Calculated properties

compound	system	functional	remark	minimum energy thermochemically required for the reaction at 0 K [eV]
the gas-phase dissociative ionization e⁻ + AcOEt → CH3CHOC(O)CH3 + H⁺ + 2 e⁻	parent molecule: ethyl acetate	ωB97M-V//ωB97X-D3(BJ)	-	17.56
gas-phase dissociative electron attachment e⁻ + Zr(NH2)3(NMe2) → Zr(NH2)2(NMe2) + NH2⁻	-	B2GP-PLYP-D3(BJ)//ωB97X-D3(BJ)	not checked against measurements	3.59
gas-phase dissociative ionization e⁻ + GaMe(AsH3) → GaMe⁺ + AsH3 + 2 e⁻	-	CCSD(T)//ωB97X-D3(BJ)	not checked against measurements	7.95
electron-impact dissociative attachment of WFCl gas forming WF and Cl⁻	-	B2GP-PLYP-D3(BJ)//ωB97X-D3(BJ)	not checked against measurements; includes a large, rough spin-orbit shift; a ground state's spin is unsure	1.50
gas-phase electron-impact dissociative ionization GeFCl + e⁻ → Cl⁺ + GeF + 2e⁻	-	r2SCAN-D4//ωB97X-D3(BJ)	not checked against measurements	17.31
gas-phase dissociative electron attachment e⁻ + IrCp(N2) → IrCp⁻ + N2	-	ωB97M-V//ωB97X-D3(BJ)	not checked against measurements	0.29
the gas-phase ion-pair formation e⁻ + CoH2F → CoH2⁺ (rearranged) + F⁻ + e⁻	-	B2GP-PLYP-D3(BJ)//ωB97X-D3(BJ)	not checked against measurements; a ground state's spin is unsure; a species has a lower, rearranged form	7.07
electron-attachment-induced fragmentation of vapor-phase ICN into CN⁻ and neutral I	parent molecule: cyanogen iodide	ωB97M-V//ωB97X-D3(BJ)	not checked against measurements	-0.70
gas-phase ion-pair formation e⁻ + MoCl3(NMe2) → MoCl2(NMe2)⁺ + Cl⁻ + e⁻	-	PBE0-D3(BJ)//ωB97X-D3(BJ)	not checked against measurements	7.53
electron-induced dipolar dissociation of gaseous HfF(NH<sub>3</sub>) into F⁻ and Hf(NH<sub>3</sub>)⁺	-	ωB97M-V//ωB97X-D3(BJ)	not checked against measurements	9.05
gas-phase dissociative ionization e⁻ + SnH2Et2 → SnHEt2⁺ + H + 2 e⁻	-	B2GP-PLYP-D3(BJ)//ωB97X-D3(BJ)	not checked against measurements	9.61
gas-phase dissociative ionization e⁻ + TiCl4(OMe2) → TiCl3(OMe2)⁺ + Cl + 2 e⁻	-	r2SCAN-D4//ωB97X-D3(BJ)	not checked against measurements	10.32
electron-induced dipolar dissociation of gaseous CrOCl into O⁻ and CrCl⁺	-	ωB97M-V//ωB97X-D3(BJ)	not checked against measurements; unsure, as CCSD(T) disagrees	11.37
gas-phase dissociative electron attachment e⁻ + Ni(vtms)(CO)2 → Ni(CO)2⁻ + SiMe3(vinyl)	vtms: vinyltrimethylsilane	r2SCAN-D4//ωB97X-D3(BJ)	not checked against measurements; the double hybrid and the other functionals disagree	0.99
the gas-phase dissociative ionization e⁻ + MoCp(OH) → MoCp + OH⁺ + 2 e⁻	-	PBE0-D3(BJ)//ωB97X-D3(BJ)	not checked against measurements	18.18
gas-phase electron-impact dissociative ionization HfCl<sub>2</sub>(NH<sub>2</sub>) + e⁻ → Cl⁺ + HfCl(NH<sub>2</sub>) + 2e⁻	-	ωB97M-V//ωB97X-D3(BJ)	not checked against measurements; the spin-orbit correction may lower a closed shell slightly too much	18.12
dissociative electron attachment to gas-phase Mo(CO)₅(PF₃) forming PF₃⁻ and Mo(CO)₅	-	B2GP-PLYP-D3(BJ)//ωB97X-D3(BJ)	not checked against measurements	2.12
gas-phase ion-pair formation e⁻ + Hf(NMe2)3(OEt) → Hf(NMe2)2(OEt)⁺ + NMe2⁻ + e⁻	-	r2SCAN-D4//ωB97X-D3(BJ)	not checked against measurements	8.85
electron-induced dipolar dissociation of gaseous SbHBr into Br⁻ and SbH⁺	-	B2GP-PLYP-D3(BJ)//ωB97X-D3(BJ)	not checked against measurements	7.96
the gas-phase dissociative ionization e⁻ + Hf(SiH3)4 → Hf(SiH3)3 + SiH3⁺ + 2 e⁻	-	CCSD(T)//ωB97X-D3(BJ)	not checked against measurements	10.71
gas-phase ion-pair formation e⁻ + Ir(EtCp) → Ir⁻ + EtCp⁺ + e⁻	-	PBE0-D3(BJ)//ωB97X-D3(BJ)	not checked against measurements; a ground state's spin is unsure	9.33
gas-phase dissociative electron attachment e⁻ + (SiMe2OMe)2O → (CH3)2SiOSi(CH3)2OCH3⁻ + OCH3	parent molecule: 1,3-dimethoxytetramethyldisiloxane	r2SCAN-D4//ωB97X-D3(BJ)	not checked against measurements	3.93
dissociative electron attachment to gas-phase CF₃OCHF₂ producing CF₃O⁻ and CHF₂	parent molecule: difluoromethyl trifluoromethyl ether	PBE0-D3(BJ)//ωB97X-D3(BJ)	not checked against measurements	-0.01
gas-phase electron-impact dissociative ionization Zr(NH<sub>2</sub>) + e⁻ → NH<sub>2</sub>⁺ + Zr + 2e⁻	-	CCSD(T)//ωB97X-D3(BJ)	not checked against measurements; a ground state's spin is unsure; an atom's spin-orbit lowering may be too small	15.16
electron-induced dipolar dissociation of gaseous SiHF<sub>2</sub>Br into F⁻ and SiHFBr⁺	-	ωB97M-V//ωB97X-D3(BJ)	not checked against measurements	11.25
the gas-phase dissociative ionization e⁻ + RuCpMe(CO) → RuMe(CO)⁺ + Cp + 2 e⁻	-	r2SCAN-D4//ωB97X-D3(BJ)	not checked against measurements	11.18
gas-phase dissociative electron attachment e⁻ + ScMe3 → ScMe2⁻ + CH3	-	r2SCAN-D4//ωB97X-D3(BJ)	not checked against measurements	1.94
gas-phase dissociative electron attachment e⁻ + SiCl(NMe2)2 → SiCl(NMe2) + NMe2⁻	-	ωB97M-V//ωB97X-D3(BJ)	not checked against measurements	1.32
gas-phase dissociative ionization e⁻ + AsHPh → AsH + Ph⁺ + 2 e⁻	-	CCSD(T)//ωB97X-D3(BJ)	not checked against measurements	11.28
electron-impact dissociative attachment of WF<sub>3</sub> gas forming WF<sub>2</sub> and F⁻	-	CCSD(T)//ωB97X-D3(BJ)	not checked against measurements; a ground state's spin is unsure	1.87
electron-impact dissociative attachment of IrOBr<sub>4</sub> gas forming IrBr<sub>4</sub> and O⁻	-	ωB97M-V//ωB97X-D3(BJ)	not checked against measurements; unsure, as CCSD(T) disagrees; a ground state's spin is unsure	1.41
gas-phase ion-pair formation e⁻ + Ru(acac) → Ru⁺ + acac⁻ + e⁻	acac: acetylacetonato	PBE0-D3(BJ)//ωB97X-D3(BJ)	not checked against measurements; a ground state's spin is unsure; an atom's spin-orbit lowering may be too small	7.83